Computed values

H-covered 4H-SiC(0001) with bilayer steps, band of the bend of CH bonded to three Si (2 modes per cell) at the reacting site before the step H* + H* → H2(g) (at an atom of a step's edge and the lower terrace's nearest (C-H and Si-H); with very narrow terraces), 2.6 nm² cell; rev-vdW-DF2 (remark: not checked against measurements); IR intensity per cell with the field normal to the surface: 11 km/mol
a 6-atom Rh cluster on hydroxylated monoclinic HfO2(-111), with 2.3 terminal OH and 2.3 bridging OH per nm², lowest form found, unreacted with the surface; r2SCAN+rVV10 (remark: this method missed its lab check; may include a change of the surface itself); −E_form per atom of the adsorbed cluster, relative to isolated adatoms (positive = stable): 0.88 eV; single-atom removal energy, referenced to an isolated adatom on the surface: 1.45 eV
H atom adsorbed on Ru(10-15) at an O precoverage of 3.0 nm⁻², cell cross-section 1.35 nm^2; RPBE//rev-vdW-DF2 (remark: the same calculation in rev-vdW-DF2 missed its lab check on clean surfaces); E_f [reference species: H2(g)]: -0.45 eV; change in E_ads with respect to the pristine surface (positive = less strongly bound): 0.08 eV
wurtzite AlN [P63mc], Cr on Al's site, charge +1, spin 1, about C3v symmetry, nucleus: Al with 4 N at 1.88 to 1.93 Å, 3.13 Å from the atom with the most spin, mean of 6 alike; HSE06; e²qQ/h of ²⁷Al: 4.12 MHz; η_EFG: 0.58; Voronoi spin population of the atom: 0.005 electrons; N_s↑ − N_s↓ in the atom's PAW sphere: 0.002 electrons; p-orbital spin population in the atom's PAW sphere: 0.003 electrons
SiCl3I* → SiCl3* + I* on the Mo/Si-terminated (110) surface of tetragonal MoSi2; RPBE//rev-vdW-DF2 (remark: not checked against measurements); ΔE of reaction with adsorbates at infinite separation: -0.50 eV
clean Si(100)-p(2×2) buckled-dimer surface after addition of 5.1 HBr per nm², recoil ejection of SiHBr from the surface, SiHBr group with 2 Si–Si bonds to the solid and its Si at 2.12 Å below the outermost atom, launched as a whole with 10.37 eV along the outward normal, 1.18 nm² surface cell, T = 0 K, single trajectory; r2SCAN molecular dynamics; largest force drawing SiHBr back toward the surface: 3.62 eV/Å; distance risen by the SiHBr when the restoring force peaks: 1.23 angstrom; polar angle of the SiHBr flight direction upon escape from the surface: 6 deg; lateral KE of the ejected SiHBr as it comes clear: 0.02 eV; ro-vibrational KE of SiHBr upon detachment from the surface: 1.29 eV; kinetic energy of the substrate when the SiHBr group clears the surface: 1.29 eV
alpha-Al2O3, substitutional Cd on the Al site (Cd_Al), charge +1, spin 1, about C3 symmetry, nucleus: Al with 6 O at 1.85 to 1.98 Å, 1.88 Å from the atom with the most spin, mean of 3 alike; PBEsol on HSE06 geometries; e²qQ/h of ²⁷Al: 1.74 MHz; Voronoi spin population of the atom: 0.000 electrons
OH on Mo(110) with 1.7 preadsorbed C6H6 per nm², cell cross-section 1.75 nm^2; rev-vdW-DF2; shortest adsorbate-to-substrate O–Mo bond distance: 2.15 angstrom; adsorbate O–H bond length: 0.97 angstrom
amorphous InGaZnO4 with a low mass density of 4.75 g cm⁻³, Ga atom (neighbours O at 1.85, 1.88, 1.90 and 1.92 Å; H at 1.91 Å; nearest metal Ga at 3.02 Å; 1.91 Å from the defect) at an O vacancy with one H 4.1 Å away (charge 0; as H on metal; the missing O was bonded to 1 In and 2 Ga; the metals nearest to the vacant site are In at 1.7 Å, Ga at 2.3 Å, Zn at 2.3 Å, Zn at 3.8 Å and Ga at 3.8 Å); LAK on r2SCAN geometries (remark: a learned potential made the glass; this form is never the stable one in HSE06); N_s↑ − N_s↓ in the atom's PAW sphere: 0.003 electrons; p-orbital spin population in the atom's PAW sphere: 0.004 electrons; d component of the site-projected spin magnetisation (PAW sphere): 0.002 electrons
baddeleyite (ZrO2), Ga–Al complex (Ga_Zr–Al_Zr), charge -1, spin 1/2, about C1 symmetry, nucleus: Zr with 7 O at 2.05 to 2.28 Å, 3.44 Å from the atom with the most spin; HSE06 (remark: this charge is never the stable one; the isotropic part is numerically unsure by about 3 MHz; the isotropic part lacks core polarization); isotropic ⁹¹Zr HFCC: 2.17 MHz
MgO, Na–Li complex (Na_Mg–Li_Mg), charge 0, spin 1, about C2v symmetry, nucleus: O with 4 Mg at 2.03 to 2.15 Å and 1 Na at 2.27 Å, with the most spin, mean of 2 alike; HSE06 (remark: HSE06, which gave the structure, may spread the hole too far); ¹⁷O hyperfine coupling (A_xx + A_yy + A_zz)/3: -17.0 MHz; anisotropic ¹⁷O hyperfine coupling constant b (A∥ = a + 2b): -54.4 MHz; electric quadrupole interaction constant eQV_zz/h of O-17: -14.3 MHz; η_EFG: 0.07; Voronoi spin population of the atom: 0.719 electrons; N_s↑ − N_s↓ in the atom's PAW sphere: 0.010 electrons
CH2C(CH)N adsorbed on Co/Si-terminated CoSi2(110); r2SCAN+rVV10//rev-vdW-DF2 (remark: the same calculation in rev-vdW-DF2 missed its lab check); energy of formation from CH4(g), NH3(g) and H2(g): 2.68 eV